With DFT (r2SCAN), we obtain for orthorhombic Al7GaP2As6 in Pmm2 a volume of 22.2 Å³/atom.

With DFT (LDA), we obtain for tetragonal YPdAl5 in P4/mmm (+1% uniaxial strain along [100]) a N(E) within ~0.2 eV of EF of 0.318 states/eV per atom.

With WC, we obtain for AgAu2In in Cmc21 a volume of 18.3 Å³/atom.

Calculations on rhombohedral Sn3Si3C8 in R3m (at 3 GPa) with DFT (r2SCAN) yield a volume of 12.0 Å³/atom.

Calculations on hexagonal SrOs2O6 in P63/mcm with DFT (r2SCAN) (remark: doubtful: two programs disagree under PBEsol) yield a formation energy from the elements of -1.57 eV per atom.

With DFT-PBEsol, we obtain for rhombohedral In4AsSb3 in R3m a volume of 33.0 Å³/atom.

With TASK, we obtain for rhombohedral carbonyl sulfide in R3m (at 1 GPa) a calculated energy band gap of 5.80 eV.

Calculations on hexagonal Rb2KAs in P63/mmc (+1% biaxial strain in the (0001) plane, other dimensions held) with MACE-MPA-0 (machine-learned potential) yield a ΔE vs. the undeformed cell of 0.962 meV per atom and a mean biaxial stress (tension positive) of 0.352 GPa.

With DFT (r2SCAN), we obtain for orthorhombic V4CdO10 in Amm2 a volume of 14.7 Å³/atom.

With DFT (r2SCAN), we obtain for cubic InNi7O12 in Im-3 a volume of 9.1 Å³/atom.

With DFT (r2SCAN), we obtain for hexagonal PuRhGa in P-62m (remark: not the ground state) a formation energy from the elements of -0.81 eV per atom.

Calculations on NbSn2 in I4/mcm with DFT (r2SCAN) yield a N(E) within ~0.2 eV of EF of 0.580 states/eV per atom and a ΔE relative to Fddd of 40.37 meV per atom.